## a-Al2O3 slab with 7.2 surface OH per nm², reaction [C6H13S]* + MoCl5 → Cl* + [C6H13S]MoCl4 at a full inhibitor layer of hexanethiol (bound by HexSH + OH* → C6H13S* + H2O; 4.5 per nm²), less one molecule per cell,, lateral cell area 1.11 nm², under 10 Pa of gas
transition-state theory on r2SCAN+rVV10 results
remark: not checked against measurements; a higher saddle may lie on the way; from a constrained structure, not a true saddle; in the adsorbed product the ligand only bridges to the surface; one patch of a glass that a learned potential made; the products lie above the transition state; the separated products may be too high; the slab has a lower form; the top may be a constrained point on the way into the layer; with estimated vibrations
log10(r_net / s⁻¹) per site at 250 °C, competing reactions neglected: 3.1
log10(r_net / s⁻¹) per site at 400 °C, competing reactions neglected: 1.9
log10(r_net / s⁻¹) per site at 550 °C, competing reactions neglected: 1.2

## a-HfO2 slab with 6.7 surface OH per nm², reaction O-H* + Hf(MeCp)2Me(OMe) → O-Hf(MeCp)2(OMe)* + CH4 (Hf(MeCp)2Me(OMe) = methoxo(methyl)bis(methylcyclopentadienyl)hafnium) at a full inhibitor layer of butanethiol (bound by BuSH + OH* → C4H9S* + H2O; 3.3 per nm²), less one molecule per cell,, lateral cell area 1.19 nm², under 10 Pa of gas
transition-state theory on r2SCAN+rVV10 results
remark: not checked against measurements; one patch of a glass that a learned potential made; with estimated vibrations
log10(r_net / s⁻¹) per site at 150 °C, competing reactions neglected: -0.9
log10(r_net / s⁻¹) per site at 250 °C, competing reactions neglected: -1.8
log10(r_net / s⁻¹) per site at 350 °C, competing reactions neglected: -2.4

## clean Mo(110) surface, reaction MoOCl4 → MoOCl3* + Cl* at a full inhibitor layer of acetic acid (bound by AcOH → C2H3O* + O* + ½ H2; 3.9 per nm²), lateral cell area 1.54 nm², under 10 Pa of gas
transition-state theory on rev-vdW-DF2//r2SCAN+rVV10 results
remark: not checked against measurements; from a constrained structure, not a true saddle; other bonds change too; with estimated vibrations
log10(r_net / s⁻¹) per site at 250 °C, competing reactions neglected: 4.2
log10(r_net / s⁻¹) per site at 400 °C, competing reactions neglected: 4.1
log10(r_net / s⁻¹) per site at 550 °C, competing reactions neglected: 3.5

## amorphous SiO2 with 4.1 OH per nm², reaction Hthd → thd* + H* (by O-H scission, opening one of the surface's Si-O bonds; Hthd = 2,2,6,6-tetramethyl-3,5-heptanedione (enol)), 1.45 nm² cell, gas at 10 Pa
transition-state theory on r2SCAN+rVV10 results
remark: this method missed its lab check on sticking probabilities; one patch of a glass that a learned potential made; the product can fall back, so it assumes a further step that takes 1 s; the slab has a lower form; with estimated vibrations
log10(r_net / s⁻¹) per site at 150 °C, competing reactions neglected: -8.7
log10(r_net / s⁻¹) per site at 250 °C, competing reactions neglected: -10.0
log10(r_net / s⁻¹) per site at 350 °C, competing reactions neglected: -10.9
log10(r_net / s⁻¹) per site at 450 °C, competing reactions neglected: -11.5